At the GGA-PBEsol level, Li3AcBi2 (space group P-3m1) shows a formation energy of -0.76 eV atom⁻¹.
When Sb2Se3 (phase not stated) is measured, the formation enthalpy is -133 kJ/mol, or -0.2757 eV/atom (298.15 K, derived from enthalpy of mixing at 935 K, liquid mixing calorimetry). According to r²SCAN+D3(BJ), Sb2Se3 (space group P-3m1) has a formation energy of -0.27 eV atom⁻¹.
According to r²SCAN, Hf3MoC3N (space group Amm2) has a formation energy of -1.11 eV atom⁻¹.
According to GGA-PBEsol, Mg4ZnS5 (space group R3m) has a formation energy of -1.28 eV atom⁻¹.
According to r²SCAN, Fr5BrClI3 (space group P-1) (P1 ordering, 42% unlike pairs) has a formation energy of -1.92 eV atom⁻¹.
According to rev-vdW-DF2, SnPt3Te8 (space group C2/m) has a formation energy of -0.32 eV atom⁻¹.
At the HSE level, Y4Hf3Ti3O18 (space group Cm) (remark: doubtful: it includes the strain energy of another functional's geometry) shows a formation energy of -3.51 eV atom⁻¹.
As measured, CoSi2 (Fm-3m) has a formation enthalpy of -24.6 kcal/mol, or -0.356 eV/atom (298 K). At the HSE level, CoSi2 (space group I4/mcm) (remark: doubtful: it includes the strain energy of another functional's geometry) shows a formation energy of -0.17 eV atom⁻¹.
At the TM level, K3Na2AuO2Te (space group P-4m2) shows a formation energy of -1.01 eV atom⁻¹.
At the r²SCAN level, ZrTi3Si3Ge (space group Pm) shows a formation energy of -0.78 eV atom⁻¹.
At the GGA-PBEsol level, Co3As (space group Pm-3n) shows a formation energy of 0.07 eV atom⁻¹.
At the PET-OMat-S+D3(BJ) (machine-learned potential) level, C5H5NS3 (space group P-1) shows a formation energy of 0.00 eV atom⁻¹.
According to r²SCAN, Pb2HgSSe2 (space group Cmc21) has a formation energy of -0.47 eV atom⁻¹.
According to r²SCAN+rVV10, MgSnS3 (space group R-3) (remark: doubtful: it includes the strain energy of another functional's geometry) has a formation energy of -1.01 eV atom⁻¹.
At the optB86b-vdW level, SnC (space group P-4m2) (remark: doubtful: it includes the strain energy of another functional's geometry) shows a formation energy of 1.12 eV atom⁻¹.
According to LDA, Hf4InC2As (space group P-6m2) has a formation energy of -0.92 eV atom⁻¹.
At the GGA-PBEsol level, NiAg8In5 (space group Amm2) shows a formation energy of -0.02 eV atom⁻¹.
According to GGA-PBEsol, MoRuCu (space group I4mm) has a formation energy of 0.16 eV atom⁻¹.
According to PET-OMat-S (machine-learned potential), SrMnNiGe2 (space group F222) (F222 ordering) has a formation energy of -0.39 eV atom⁻¹.
According to r²SCAN, LaSeO (space group Cmce) has a formation energy of -2.88 eV atom⁻¹.
According to HSE, TaAl2 (space group P6422) has a formation energy of -0.10 eV atom⁻¹.
At the r²SCAN level, PdNi2Al (space group P4/mmm) shows a formation energy of -0.46 eV atom⁻¹.
According to r²SCAN+rVV10, PdIn2SnO6 (space group R3) (remark: doubtful: it includes the strain energy of another functional's geometry) has a formation energy of -1.45 eV atom⁻¹.
According to MACE-MPA-0 (machine-learned potential), BaScIn2O6 (space group R-3) has a formation energy of -2.17 eV atom⁻¹.